Formula & Symmetry & Functional & ε′(633 nm) & Imaginary part of the dielectric function at 633 nm \\
\hline
Ca1 Mg2 Pt1 & Cmcm & DFT (r2SCAN) & -11 & 10 \\
As1 Ni1 Y2 & Amm2 & DFT (r2SCAN) & 5.3 & 15 \\
CuAs & P63/mmc & DFT (r2SCAN) & -23 & 16 \\
Al6 Mg1 Rh5 & Immm & DFT (r2SCAN) & -3.5 & 10 \\
Ca2YAg & P4mm & DFT (r2SCAN) & -8.8 & 7.6 \\
Al4 Ga3 Sr2 Zn1 & P-4m2 & DFT (r2SCAN) & 8.9 & 28 \\
Ge5 Nd2 Ru3 & Ibam & DFT (r2SCAN) & 9.3 & 17 \\
Au2 Ca1 In2 & P21/m & DFT (r2SCAN) & -11 & 24 \\
Au1 Ti1 Zn1 & P63/mmc & DFT (r2SCAN) & -6.9 & 22 \\
Pd5 Sc4 Ti1 & P4/mmm & DFT (r2SCAN) & -5.3 & 5.9 \\
Ag13 Mg3 & P4mm & DFT (r2SCAN) & -18 & 2.0 \\
Al1 Ca2 Cu4 Si3 & P-4m2 & DFT (r2SCAN) & -4.0 & 9.7 \\
BaPdPt2Ga4 & R-3m & DFT (r2SCAN) & -10 & 15 \\
C1 Dy3 Pb1 & Pm-3m & DFT (r2SCAN) & 5.3 & 20 \\
Ni6GaB2 & Immm & DFT (r2SCAN) & -6.7 & 22 \\
CoAl3 & Pnma & DFT (r2SCAN) & 8.7 & 18 \\